First-principles data

AlCl₃ on the GaN(101̄0) surface, terminated by F on the outermost Ga and H on the outermost N, one per atom, adsorbed without dissociation, 1.01/nm² | RPBE-D3//r²SCAN+rVV10 (remark: not checked against measurements; at best metastable, as a reacted form is lower in r2SCAN+rVV10) | adsorption energy (against half a free Al2Cl6 molecule): -0.77 eV
carbon-doped oxide (SiCOH) with one CH3 for every three Si (amorphous Si₃₀C₁₀O₅₅H₃₀ model), one CO molecule | rev-vdW-DF2 on r²SCAN+rVV10 geometries (remark: not checked against measurements; the glass is a bond-switching model; in some cells the gas only turns or shifts at the saddle, or the top is approximate, as no saddle converged, or a lower site may be missing, or a lower path may be missing) | barrier to diffusion (highest point of the easiest path through the glass, relative to the lowest site, median over 5 cells): 0.78 eV
amorphous In-Ga-Zn oxide (In:Ga:Zn = 3:1:2), O atom (bonded to 2 In, 1 Ga and 1 Zn; 2.53 Å from the defect) at an O vacancy holding one H (charge +1; as H on metal; the missing O was bonded to 2 In, 1 Ga and 1 Zn; nearest metals In at 2.0 Å, In at 2.2 Å, Ga at 2.3 Å, Zn at 2.9 Å and Ga at 3.3 Å) | r2SCAN (remark: such values missed their lab check; a learned potential made the glass) | quadrupole coupling C_Q of ¹⁷O: -2.12 MHz | field-gradient asymmetry η: 0.22
Ta [Im3̄m], carbon atoms inserted at random interstitial positions, c = 12.0/100 per lattice site | r²SCAN on PBEsol geometries | rough share of the projected density of states at the Fermi level (on Ta): 100 % | rough share of the projected density of states at the Fermi level (on C): 0.0 %